Calculated properties

Compound & Space group & Functional & Remark & Total energy with respect to the body-centered cubic phase [meV atom⁻¹] \\
\hline
fcc Mo & - & MACE-MPA-0 (machine-learned potential) & - & 421.0 \\
Nb & Fd-3m & LDA (VWN) & doubtful: it includes the strain energy of another functional's geometry & 192.8 \\